Calculated properties

PBEsol gives ScLuLa₂O₆ [P6̄m2] (remark: without LO-TO splitting) a top optical phonon of 642 cm⁻¹.

PET-OMat-S (machine-learned potential) gives NbNi6Cd [P4/mmm] a lowest optical phonon at the zone centre (negative if imaginary) of 108.9 cm⁻¹.

SevenNet-l3i5 (machine-learned potential) gives B₅N₂P₂As [Cm] (remark: doubtful: it relaxed to a cell whose proportions differ from the given one's by over 8%) a shear modulus (Hill average) of 131.9 GPa, a Young's modulus (Hill average) of 321.8 GPa, a Poisson's ratio (Hill average) of 0.220, a Vickers hardness (empirical estimate) of 19.92 GPa, a longitudinal speed of sound in a polycrystal of 9.654 km/s and a transverse speed of sound in a polycrystal of 5.786 km/s.

MEAM (force field) gives L10 PtV (under biaxial strain of +1% in the (001) plane) an energy relative to the unstrained cell of 7.032 meV/atom and a mean in-plane stress, positive in tension of 8.098 GPa.

PBEsol gives GaIn₂N₂As [P3m1] (with the lattice vectors of In₂AlN₂As) a lowest optical phonon at the zone centre (negative if imaginary) of 19.32 cm⁻¹.

WC predicts that Pd₅CuTi₂ [I4/mmm] (remark: doubtful: it includes the strain energy of another functional's geometry) has an energy of mixing from TiPd3 and TiCu3 in the Pm-3m structure of 4.285 meV/atom.

PBEsol predicts that HfPdGa2 [P4/mmm] has a bulk modulus of 140 GPa.

r²SCAN gives ilmenite-type ZnSiO3 [R-3] (at 2.5 GPa) a static permittivity of 12.

PBEsol gives Li4CdN2 [R-3m] an elastic constant C13 of 27.10 GPa, an elastic constant C33 of 219.3 GPa, an elastic constant C44 of 34.19 GPa, a Poisson's ratio (Hill average) of 0.232, a longitudinal speed of sound in a polycrystal of 5.812 km/s and a transverse speed of sound in a polycrystal of 3.433 km/s.

PET-OMAD-S (machine-learned potential) gives InPd₃Mg₄ [P4/mmm] (remark: doubtful: it relaxed to a cell whose proportions differ from the given one's by over 8%) a volume of 17 Å³ per atom.

LDA gives zinc-blende aluminum antimonide (at 1 GPa) a computed band gap of 1.1 eV. In experiments on AlSb (F-43m) at ambient pressure, the band gap is 1.58 eV (indirect).

PBEsol predicts that AlCd₂AgTe₄ [I4̄2m] (under biaxial strain of +3% in the (001) plane) has a volume of 32 Å³ per atom.

HSE06 predicts that ZnCaSSe [P4̄m2] has a computed band gap of 2.8 eV.

r2SCAN+rVV10 gives ZnGe₄O₉ [C2] a mean electron mass of 0.29 electron masses.

HSEsol gives PdWNbZr [Immm] (-1% axial strain in the [010] direction) a computed band gap of 0.0 eV.

PBEsol predicts that ErCsS₂ [R3̄m] has a net moment of 0.7 μB per atom.